First-principles data

| Compound | Space group | System | Functional | Remark | Result |
|---|---|---|---|---|---|
| Nb_6 on clean Ta-terminated θ-TaN(0001) | - | lowest total energy among the structures sampled, no cluster-surface reaction | PBEsol | the same calculation in r2SCAN+rVV10 missed its lab check; a larger cell may hold a lower, longer shape; the program warned about an electronic state | mean adsorption energy per atom relative to free atoms (positive = exothermic) 7.35 eV |
| the aqueous cleavage of the Ge-O bond of GeH(GeH3)2-OH (a cluster model of germanium) by acid hydrolysis with H3O⁺ | - | 3 further explicit waters, etchant at 1 mol/L, associative path | r2SCAN-D4/SMD//B3LYP-D4 | this method missed its lab check; rough, as its top isn't a saddle | ΔG‡ at 25 °C (maximum rise in G from the reactants or any prior minimum) 31.0 kJ/mol; log10 k (Eyring, per bond, k in s⁻¹, 25 °C, 1 M etchant) 7.4 |
| germanium monovacancy near the interface of Al2O3 with the (001) face of germanium | - | 0.6 Å into the Ge from interface 1, the upper (001) face of Ge against Al2O3, at a site bonded to 2 Ge + 2 O | HISS | one site in one model; shallow levels aren't counted; the defect moves or rebonds away from this site; includes a wider rearrangement of the stack; the carrier is trapped on other atoms nearby; its rebonding leaves an atom further out short of a bond | stable defect charge at EF − EV = 0, with EV that of Ge 0.00 e; q at EF = E_CBM of Ge -4 e |
| H-capped (001) face of silicon with 2×1 periodicity | - | band of the rock of SiH2 bonded to two Si (one mode per cell) at the reacting site before the step H* + H* → H2(g) (with one atom from each of two neighbouring top atoms that aren't dimerised (SiH-H and SiH-H); each site atom also has an outer H), in-plane cell area of 2.4 nm² | rev-vdW-DF2 | not checked against measurements; less sure, as it couples to atoms that were held | IIR per cell (E ⊥ surface) 0.0 km/mol |
| interstitial H near the interface of SiO2 on GaN(1-100) | - | 3.3 Å into the amorphous SiO2 from interface 1, bonded to 1 O at charge +1, bonded to 1 Si at charge -1, Fermi level at the VBM of GaN, against H2 molecules | HISS | one site in one model; its depth differs with its charge; not checked against measurements | ΔHf (q = +1) -2.72 eV |
| amorphous Al3O3N network | - | one Ne atom, at one cell's bottleneck, in a ring of 5 Al, 1 N and 4 O atoms, centred 1.8 Å from the nearest atom of the undisturbed glass, closest contact Ne to O 2.22 Å | r2SCAN+rVV10 | a learned potential made the glass; bonds of the glass change | hop length d over the migration barrier 3.1 angstrom; maximum net displacement of a glass atom in the jump over the barrier 0.4 angstrom; activation energy for that single hop out of the shallower well (coarser computational settings) 0.06 eV; single-hop migration barrier from the deeper site (coarser settings) 0.73 eV |
| wurtzite AlN with Ga on 12.5% of the cation sites and La on 12.5% of the cation sites | - | stress-free, one quasi-random Al36Ga6La6N48 cell, uniform polarization reversal through the layered hexagonal structure | r2SCAN+rVV10 | this method missed its lab check; real films switch at far lower fields | intrinsic coercive field from the maximum slope of the switching path, forward 31.6 MV/cm; intrinsic coercive field from max. dE/dP along the path, backward switching 31.7 MV/cm |
| hydroxylated monoclinic HfO2(-111), with 2.3 terminal OH, 2.3 bridging OH and 2.3 H2O per nm² | - | C atom (bonded to 3 H and C) of intact adsorbed EtOH, coverage 0.76 per nm² | r2SCAN+rVV10 | - | d(C–H) 1.09 angstrom; C-C bond distance 1.51 angstrom; Δz above the uppermost heavy atom of the adsorbate-free surface 2.7 angstrom |
| a-InGaO (In:Ga = 2:1) | - | O atom (of those within 4 Å) whose 1s level changes most at an O vacancy (charge 0) | LAK ΔSCF on r2SCAN geometries | not checked against measurements; a learned potential made the glass; some sites may ionize in a larger cell; some sites aren't minima in HSE06; some sites include a lasting rearrangement of the glass | ΔEB(O 1s) averaged over the 8 sites with a first coordination shell of 3 In and 1 Ga, measured from the mean O value in the film without defects 0.17 eV; average O 1s binding energy shift of the 3 O atoms coordinated by 4 In, with respect to the O average in the defect-free film 0.00 eV; ΔEB(O 1s) averaged over the 5 sites with a first coordination shell of 1 In and 2 Ga, measured from the mean O value in the film without defects 0.30 eV |
| zincblende Zn0.67Mg0.33O with 4.17% Ca cation substitution | - | zero pressure, one Zn30Mg16Ca2O48 SQS | HSE06 on r2SCAN+rVV10 geometries | not checked against measurements | valence band offset relative to the wurtzite phase (anion-aligned) 0.01 eV; ΔEc relative to wurtzite (anion-aligned) -0.11 eV |
| an extra Y atom in amorphous ZrO2 | - | charge +3, mean over cells' lowest sites | r2SCAN | this method missed its lab check; a learned potential made the glass | nearest-neighbor distance of Y 2.20 angstrom |
| fluorinated anatase TiO2(101), with 10.3 F per nm² | - | reaction Ti(NH3)2* + 4 F* → Ti vacancy + TiF4(NH3)2(g) at a top Ti atom (originally bonded to 4 O and 2 F), 1.16 nm² cell | r2SCAN+rVV10 | not checked against measurements; a state may be metastable | energy change on desorption of the etch product 3.55 eV |
| gaseous Zr(vinyl)(NMe2)3 | - | name: tris(dimethylamido)(vinyl)zirconium | PBE0-D3(BJ)//ωB97X-D3(BJ) | not checked against measurements; the ion is at best metastable | adiabatic electron affinity -0.01 eV; negative-ion vertical detachment energy 0.48 eV |
| gaseous NbF4(NHtBu)⁻ | - | doublet, anion of: (tert-butylamido)tetrafluoroniobium | ωB97X-D3(BJ) | - | largest ∠F–Nb–N 113 ° |
| zinc-blende SiGe | F-43m | Cr on Si's site, an ordered alloy, charge -1, spin 3/2, about C3v symmetry, nucleus: Ge with 3 Si at 2.37 to 2.40 Å and 1 Cr at 2.46 Å, 2.46 Å from the atom with the most spin, mean of 3 alike | HSE06 | may be spin-contaminated; the isotropic part lacks core polarization | germanium-73 hyperfine tensor eigenvalue closest to zero 27.7 MHz; intermediate-magnitude principal value of the ⁷³Ge hyperfine tensor 27.7 MHz; ⁷³Ge principal hyperfine coupling constant (largest in magnitude) 35.5 MHz |
| Cu at the Σ19 (331) symmetric tilt grain boundary about [1-10] in fcc Al | - | interstitial site, solute coverage 1.15 atoms/nm² | r2SCAN | - | smallest distance between an copper atom and any aluminum atom 2.35 angstrom; segregation-induced normal expansion of the grain boundary, relative to the undecorated boundary 0.11 angstrom |